r2SCAN+U run on Na2BaNp2O7 [#139] finished: magnetic moment per atom = 0.0 μB/atom